PuS in P63/mmc (started as wurtzite) was studied in DFT-LDA, where its net magnetic moment μ equals 2.87 μB/atom. Within MS0, CsRbNiC2 in P-6m2, no. 187 (remark: doubtful) is found to have a direction-averaged hole mass mh (harmonic mean) of 0.802 m0. VPdSi in Pnma, no. 62 was studied in MACE-MPA-0 (machine-learned potential), where its bulk modulus K equals 186 GPa. GaAs5Se6Te3 in P3m1 was studied in r2SCAN+D3(BJ), where its volume per atom equals 24.3 A^3/atom. CaY2O4 in Fd-3m, no. 227 was studied in HSE, where its calculated smallest direct gap equals 6.018 eV. Within OFR2, VAu7 in I4/mmm is found to have an electronic DOS in a window of about ±0.2 eV centered on the Fermi energy of 0.453 states/eV per atom, a spin polarization P close to the Fermi level of 37.38 % and a largest local magnetic moment (spin contribution) of 2.195 μB. Within GGA-PBEsol, BaSr2Bi2O6 in I4/mmm, no. 139 is found to have a ΔHf of -2.03 eV per atom. Hf5Co in Cmmm, no. 65 was studied in GGA-PBEsol, where its volumetric mass density equals 13.81 g/cm3, its mean distance to the closest neighbouring atom equals 2.780 Å, its a-axis length equals 3.182 Å, its unit cell dimension b equals 14.49 Å, its c equals 4.963 Å and its average distance from the Hf site to the atoms in its nearest-neighbour shell equals 3.047 Å. Hf3VS2Se6 in P3m1, no. 156 was studied in rev-vdW-DF2, where its electronic DOS in a window of about ±0.4 eV centered on the Fermi energy equals 0.318 states/eV per atom, its spin polarization P close to the Fermi level equals 60.27 % and its largest local magnetic moment (spin contribution) equals 1.258 μB. Ni3PtPd3Al in C2/c, no. 15 was studied in r²SCAN, where its net magnetic moment μ equals 0.33 μB/atom. Within r²SCAN, V4Mn3Ru in Pmmm, no. 47 is found to have a volume per atom of 12.1 A^3/atom. Within HSEsol, Y4SnPTe2 in P2/m, no. 10 (ordered P2/m structure with 46% unlike-atom pairs) is found to have a calculated E_gap of 0.00 eV.